Simulation summary

We ran rev-vdW-DF2 on the reaction Mo(N(CH3)2)2(NH)* → Mo(HN(CH3)2)(N(CH3)2)N* on Mo/N-terminated β-Mo2N(001) and found that its TS N···H distance (bond cleavage) is 1.20 Å, its nitrogen-hydrogen distance in the activated complex (bond being formed) is 1.44 Å, its ν_imag of the transition state (magnitude, slab frozen) is 1249 cm⁻¹, its net charge on the adsorbate at the saddle point (Bader partitioning) is -0.70 e and its ZPE correction to Ea,fwd is -0.14 eV. We ran a collision-limit estimate on ωB97M-V//PBE0-D3(BJ) on the gas-phase reaction ZnCl(acac) → Zn(acac) + Cl (acac: acetylacetonato) (remark: not checked against measurements) and found that its common logarithm of an upper bound on the high-pressure-limit rate constant in s⁻¹ at 200 °C is -32.7, its common logarithm of an upper bound on the high-pressure-limit rate constant in s⁻¹ at 300 °C is -24.0 and its common logarithm of an upper bound on the high-pressure-limit rate constant in s⁻¹ at 400 °C is -17.9. When adsorbed CH3CH2CH on Al/Sc-terminated Al3Sc(111) is calculated with r2SCAN+rVV10//rev-vdW-DF2 (remark: the same calculation in rev-vdW-DF2 missed its lab check), the E_form using CH4 gas and H2 gas as references is 1.72 eV. We ran LAK + Boltzmann transport with a constant mean free path on NiPdGe (P4/nmm) (r2SCAN structure) (remark: the same calculation in r2SCAN missed its lab check; the mean Hall coefficient's sign depends on the scattering that is assumed) and found that its apparent carrier concentration from the magnitude of the mean Hall coefficient at 295 K is 1.04 ×10²² cm⁻³ and its μH(295 K) per nm of mean free path is 2.23 cm² V⁻¹ s⁻¹. We ran PBEsol ΔSCF on r2SCAN+rVV10 geometries on a Si atom (bonded to 2 H and N, and to Ni of the surface) of intact adsorbed trisilylamine on clean NiSi(010) (Pnma setting, b the shortest axis) (coverage = 0.89/nm2) (remark: not checked against measurements; the thin slab distorts; the surface is metastable, as it has a lower form; partly dissociated, with a bond stretched by over 18%; at best metastable, as a reacted form is lower) and found that its ΔBE(Si 2p3/2) vs. Si bonded to 3 H and N in SiH3(NSi2H6)(g) (adsorbate-free surface work function added) is -1.73 eV. We ran RPBE//rev-vdW-DF2 on the reaction Ir(CH2CHCHCH2)Cp(g) + 121/12 O2(g) → Ir(s) + 9 CO2(g) + 10/3 H2(g) + 13/6 H2O(g) (remark: this method missed its lab check, putting depositions too far uphill) and found that its reaction energy (electronic) is -41.66 eV, its free energy change of the reaction at 200 °C, 1 bar of each gas is -43.69 eV, its free energy change of the reaction at 300 °C, 1 bar of each gas is -44.06 eV and its free energy change of the reaction at 400 °C, 1 bar of each gas is -44.44 eV. We ran PBE0-D3(BJ) on gaseous LaCl2(NCO) and found that its dipole moment is 2.99 D, its ε_HOMO is -8.49 eV, its calculated HOMO–LUMO gap is 5.98 eV, its zero point energy is 37.8 kJ/mol, its standard molar entropy at 298 K is 403 J/(mol K) and its harmonic ν̃ of the most intense IR band is 2313 cm⁻¹. We ran HSE06 + transition-state theory with r2SCAN prefactors on hydrogen interstitial (H_i) in a-In-Ga-Zn-O with In:Ga:Zn = 4:2:3 (168-atom cell, configuration 2) (remark: a learned potential made the glass; the activation energy is too high, to judge by measurements) and found that its log₁₀(D / cm² s⁻¹) in charge state +1 at 100 °C is -20.9, its log₁₀(D / cm² s⁻¹) in charge state +1 at 200 °C is -16.6, its log₁₀(D / cm² s⁻¹) in charge state +1 at 300 °C is -13.9 and its log₁₀(D / cm² s⁻¹) in charge state +1 at 400 °C is -11.9. When the reaction C5H5* + H* → CpH (ligand's removal by adsorbed hydrogen; following CpH → C5H5* + H*) on pristine Mo(110) surface (surface cell area 1.12 nm²) is calculated with rev-vdW-DF2//r2SCAN+rVV10 (remark: not checked against measurements), the activation energy Ea is 0.94 eV, the barrier for the back reaction of the adsorbed products is 0.18 eV and the effective energy barrier including the desorption step (largest climb from any state to any later state) is 3.22 eV. When the gas-phase dissociative ionization e⁻ + InMe(OtBu) → In(OtBu)⁺ + CH3 + 2 e⁻ is calculated with ωB97M-V//ωB97X-D3(BJ) (remark: not checked against measurements), the reaction threshold energy from thermochemistry at 0 K is 8.83 eV. When InP (indium phosphide) (F-43m) (pure shear stress on the (110) plane in the [001] direction) is calculated with r2SCAN, the shear stress based on instantaneous area at a shear strain γ of 21% is 9.52 GPa, the shear stress based on instantaneous area at a shear strain γ of 24.5% is 10.9 GPa, the shear stress based on instantaneous area at a shear strain γ of 26.2% is 11.4 GPa, the shear stress based on instantaneous area at a shear strain γ of 27.1% is 11.6 GPa and the shear stress based on instantaneous area at a shear strain γ of 28% is 11.4 GPa. We ran PBE0-D3(BJ) on r2SCAN+rVV10 geometries on the reaction Si-N + HF → Si-F + H-N of one molecule with one Si-N bond in a-SiCN:H with 39 at.% H (modeled as Si36N22C28H54) (for a single Si–N bond of 1.72 Å chosen as representative, the attacked Si having 3 N and 1 C nearest neighbours and the leaving N having 1 H and 2 Si, at 118° and 128° to the bond) (remark: the glass is a bond-switching model; the highest of 3 saddles; a higher saddle may lie on the way) and found that its calculated HOMO–LUMO gap of the transition-state cell at Γ is 5.58 eV.